{"compound": "GaP, doped with 10^18.5 cm⁻³ Zn, grown at 700 °C with anion share 0.2 and 10^−2 bar of hydrogen, annealed at 500 °C", "method": "VASP (PBEsol)", "remark": "an upper limit", "log10(compensating charge concentration [cm^-3])": 12}
{"compound": "crystal of CuScO2 with magnesium doping of 10^20 per cm³, thermally annealed at 775 °C following 775 °C growth at anion share 0.6 and copper share 0.5 under hydrogen at 10^−2 bar", "method": "HSE06 defect energies in mass-action equilibrium", "remark": "hydrogen from H2 or its compound with the anion, whichever gives it the lower chemical potential", "log10(compensating charge concentration [cm^-3])": 16.55}
{"compound": "crystal of CuAlO2 with magnesium doping of 10^17.6 per cm³, thermally annealed at 550 °C following 1100 °C growth at anion share 1 and copper share 0 under hydrogen at 10^−0.5 bar", "method": "VASP (PBEsol)", "remark": "hydrogen from H2 or its compound with the anion, whichever gives it the lower chemical potential", "log10(compensating charge concentration [cm^-3])": 16.72}
{"compound": "Na-doped Cu2O (10^17.5 cm⁻³) grown at 575 °C with an anion share of 1", "method": "HSE06 defect energies in mass-action equilibrium", "remark": "an upper limit", "log10(compensating charge concentration [cm^-3])": 12}
{"compound": "P-doped ZnTe (10^19.42 cm⁻³) grown at 600 °C with an anion share of 0.3", "method": "VASP (PBEsol)", "remark": "an upper limit", "log10(compensating charge concentration [cm^-3])": 12}
{"compound": "CuInSe2 with 10^20 magnesium dopant atoms per cubic centimetre, synthesized at 950 °C with the anion share set to 0.95 and the copper share to 1", "method": "Our DFT code (r²SCAN)", "log10(compensating charge concentration [cm^-3])": 19.55, "dopant supersaturation [eV]": -0.325}
{"compound": "SnS doped to 10^18.5 cm⁻³ with thallium, grown at 300 °C in 10^−2 bar of hydrogen with the anion chemical potential a fraction 1 of the way from the anion-poor to the anion-rich limit, and subsequently annealed at 250 °C", "method": "Our DFT code (r²SCAN)", "remark": "hydrogen from H2 or its compound with the anion, whichever gives it the lower chemical potential; an upper limit", "log10(compensating charge concentration [cm^-3])": 12}
{"compound": "as-grown Si:B (B concentration 10^19.2 cm⁻³, growth at 1100 °C)", "method": "HSE with exchange set by host (25% Si, 33% Ge)", "remark": "an upper limit", "log10(compensating charge concentration [cm^-3])": 12}
{"compound": "Na-doped SnS (10^18.75 cm⁻³) grown at 350 °C with an anion share of 1", "method": "VASP (PBEsol with hybrid band edges)", "remark": "an upper limit", "log10(compensating charge concentration [cm^-3])": 12}
{"compound": "As-doped ZnTe (10^17.45 cm⁻³) grown at 530 °C with an anion share of 0.47", "method": "HSE (33% exact exchange) defect energies in mass action", "remark": "an upper limit", "log10(compensating charge concentration [cm^-3])": 12}
{"compound": "GeSi alloy (Si content: 30%, Ga concentration: 10^15.2/cm³, growth: 700 °C in 10^−2 bar hydrogen, post-growth anneal: 675 °C)", "method": "VASP (PBEsol)", "remark": "an upper limit", "log10(compensating charge concentration [cm^-3])": 12}
{"compound": "as-grown Ge:Al (Al concentration 10^18.5 cm⁻³, growth at 1100 °C)", "method": "VASP (PBEsol)", "remark": "an upper limit", "log10(compensating charge concentration [cm^-3])": 12}
{"compound": "Be-doped diamond (C) with N_Be = 10^19 cm⁻³ and T_growth = 900 °C", "method": "Our DFT code (r²SCAN)", "remark": "an upper limit", "log10(compensating charge concentration [cm^-3])": 12, "solid solubility as log10(atoms/cm³)": 10.00}
{"compound": "Cd-doped InSe (10^15.2 cm⁻³) grown at 300 °C with an anion share of 1", "method": "HSE06 defect energies in mass action", "remark": "an upper limit", "log10(compensating charge concentration [cm^-3])": 12}
{"compound": "as-grown Si:In (In concentration 10^16 cm⁻³, growth at 1200 °C)", "method": "HSE (25% exact exchange in Si, 33% in Ge) defect energies with mass action", "remark": "an upper limit", "log10(compensating charge concentration [cm^-3])": 12}
{"compound": "Ga-doped SiGe (10% Ge, [Ga] = 10^19.55 cm⁻³) grown at 650 °C", "method": "VASP (PBEsol)", "remark": "an upper limit", "log10(compensating charge concentration [cm^-3])": 12}
{"compound": "Nb-doped WS2 (10^20.7 cm⁻³) grown at 1000 °C with an anion share of 0.9", "method": "VASP (PBEsol with hybrid band edges)", "remark": "an upper limit", "log10(compensating charge concentration [cm^-3])": 12}
{"compound": "As-doped WSe2 (10^18 cm⁻³) grown at 1000 °C with an anion share of 0.1", "method": "Our DFT code (r²SCAN)", "remark": "an upper limit", "log10(compensating charge concentration [cm^-3])": 12}
{"compound": "as-grown Ge:Ga (Ga concentration 10^19.7 cm⁻³, growth at 800 °C)", "method": "HSE with exchange set by host (25% Si, 33% Ge)", "remark": "an upper limit", "log10(compensating charge concentration [cm^-3])": 12}
{"compound": "SnS grown at 300 °C with anion share 1, incorporating 30% SnSe and 10^19.6 sodium atoms per cm³", "method": "VASP (PBEsol)", "remark": "an upper limit", "log10(compensating charge concentration [cm^-3])": 12}
{"compound": "GeO2, doped with 10^15.3 cm⁻³ Al and 10^17.8 cm⁻³ Si, grown at 1000 °C with anion share 1 and 10^0 bar of hydrogen, annealed at 950 °C", "method": "Our DFT code (r²SCAN)", "remark": "hydrogen from H2 or its compound with the anion, whichever gives it the lower chemical potential; an upper limit", "log10(compensating charge concentration [cm^-3])": 12}
{"compound": "ZnTe grown at 800 °C with anion share 0.38, incorporating 10% CdTe and 10^16.67 phosphorus atoms per cm³", "method": "HSE (33% exact exchange) defect energies in mass action", "remark": "an upper limit", "log10(compensating charge concentration [cm^-3])": 12}
{"compound": "Ge-doped GaAs (10^18.5 cm⁻³) grown at 480 °C with an anion share of 0.8", "method": "VASP (PBEsol with hybrid band edges)", "log10(compensating charge concentration [cm^-3])": 18.2, "solid solubility as log10(atoms/cm³)": 18.91, "dopant supersaturation [eV]": -0.0618}
{"compound": "Ge, doped with 10^18.1 cm⁻³ B, grown at 575 °C", "method": "Our DFT code (r²SCAN)", "remark": "an upper limit", "log10(compensating charge concentration [cm^-3])": 12}